Calculated properties

Crystal	Symmetry	System	Method	Calculated energy gap [eV]
orthorhombic Ti2SiGe	Pmmm	+2% (001) biaxial strain	DFT-LDA	0.00
monoclinic Pt2VSi	P21/m	-	r²SCAN+rVV10	0.00